First-principles data

When trigonal Si2O3I2 in #150 is calculated with diffusion Monte Carlo on cohesion (with LDA's fixed nodes, against r²SCAN+rVV10), the DMC correction to the cohesive energy is 0.01 eV per atom.

When CuTe2Cl in P21/c is calculated with optB86b-vdW, the ΔEf is -0.32 eV per atom.